{"compound": "monoclinic HfO2", "space_group": "P21/c", "system": "La on Hf's site next to Ta on Hf's site, charge +1, spin 1/2, about C1 symmetry, nucleus: Hf with 7 O at 2.02 to 2.49 Å, 2.04 Å from the atom with the most spin", "method": "PBEsol on HSE06 geometries", "remark": "the isotropic part lacks core polarization", "isotropic ¹⁷⁷Hf hyperfine coupling a [MHz]": -14.2, "axial ¹⁷⁷Hf hyperfine coupling b (A∥ = a + 2b) [MHz]": -0.67}